Computed values

PBEsol ΔSCF on r2SCAN+rVV10 geometries run on bare amorphous InGaZnO4, surface Zn atom (bonded to 3 O, and to O of the adsorbate; 1.6 Å below the adsorbate-free surface's top heavy atom) beside intact adsorbed H2O, coverage 0.86 per nm² (remark: its lab check passed, but had no case like this; one small patch, and a learned potential made the glass; its calibration, in a metal, may not carry over; at best metastable, as a reacted form is lower) finished: Zn 2p3/2 BE (vs. E_vac of the adsorbate-free surface, one-point calibration to experiment) = 1027.45 eV
PBEsol ΔSCF on r2SCAN+rVV10 geometries run on unfunctionalized (10-10) face of ZnO in the wurtzite structure, surface Zn atom (bonded to 2 O, and to 2 Cl of the adsorbate; 1.4 Å above the adsorbate-free surface's top heavy atom) beside the adsorbed product of the step HfCl3* → HfCl2* + Cl* (earlier: HfCl4 dissociates at its bond to Cl), adsorbed at an areal density of 0.75/nm² (remark: its lab check passed, but had no case like this; its calibration, in a metal, may not carry over; the product may have lower forms) finished: Zn 2p3/2 BE (vs. E_vac of the adsorbate-free surface, one-point calibration to experiment) = 1027.37 eV